DFT results

r2SCAN gives interstitial C next to interstitial N in 4H-SiC (P63mc) (4H polytype, charge -1, C1 symmetry, local vibrational mode: the 6th highest of 7, in a phonon gap) a fractional contribution to the mode kinetic energy from a Si neighbour 1.71 Å away from the N of the defect of 0.18, a squared amplitude of the normalized mass-weighted eigenvector on a nearby C atom (larger value of 2 such atoms) of 0.14, a mode kinetic energy fraction on the defect N of 0.12, a fractional contribution to the mode kinetic energy from a C neighbour 1.45 Å away from the N of the defect of 0.11, a fractional contribution to the mode kinetic energy from a Si neighbour 1.65 Å away from the N of the defect of 0.07 and a fraction of the mode's kinetic energy on one C atom 1.51 Å from the defect C atom of 0.05. r2SCAN gives the (B<sub>Si</sub> + F<sub>i</sub>) complex in alpha-quartz silicon(IV) oxide (P3<sub>2</sub>21, trigonal) (charge -1, C1 symmetry, local vibrational mode: the 3rd highest of 4, in a phonon gap) a fractional contribution of a nearby silicon atom to the kinetic energy of the mode (3rd highest of 3 such contributions) of 0.03. r2SCAN gives the (Se<sub>Si</sub> + H<sub>i</sub>) complex in Si (elemental silicon) (charge +1, C3v symmetry, local vibrational mode: the 2nd highest of 2, a bend or wag of H across its bond to Si, 2-fold degenerate) a mode kinetic energy fraction on the defect H of 0.98. r2SCAN predicts that the (C<sub>Si</sub> + P<sub>Si</sub>) complex in β-trisilicon tetranitride (charge -1, C1 symmetry, local vibrational mode: the 3rd highest of 5, in a phonon gap) has a normalized kinetic energy distribution (KED) weight in the mode for a neighboring N atom 1.68 Å away from the defect's P of 0.18, a normalized kinetic energy distribution (KED) weight in the mode for a neighboring N atom 1.70 Å away from the defect's P of 0.17, a mode kinetic energy fraction on the defect P of 0.09, a normalized kinetic energy distribution (KED) weight in the mode for a neighboring N atom 1.69 Å away from the defect's P of 0.04, a normalized kinetic energy distribution (KED) weight in the mode for a neighboring N atom 1.54 Å away from the defect's P of 0.02 and a squared amplitude of the normalized mass-weighted eigenvector on a Si atom close to the defect of 0.02. r2SCAN gives the (C<sub>O</sub> + Sn<sub>Hf</sub>) complex in monoclinic hafnium(IV) oxide (charge +2, at a 3-fold site of O, C1 symmetry, local vibrational mode: the 2nd highest of 3) a mode kinetic energy fraction on the defect C of 0.65, a normalized kinetic energy distribution (KED) weight in the mode for a neighboring O atom 1.39 Å away from the defect's C of 0.19, a normalized kinetic energy distribution (KED) weight in the mode for a neighboring O atom 1.44 Å away from the defect's C of 0.06 and a normalized kinetic energy distribution (KED) weight in the mode for a neighboring O atom 1.45 Å away from the defect's C of 0.03. r2SCAN gives the (As<sub>N</sub> + P<sub>N</sub>) complex in GaN (gallium mononitride) (charge +2, C1 symmetry, local vibrational mode: the 2nd highest of 2, in a phonon gap) a mode kinetic energy fraction on the defect P of 0.77, a fractional contribution to the mode kinetic energy from a Ga neighbour 2.25 Å away from the P of the defect of 0.10, a fractional contribution to the mode kinetic energy from a Ga neighbour 2.26 Å away from the P of the defect of 0.10 and an angle between the c axis and the displacement of the defect P atom of 31 deg.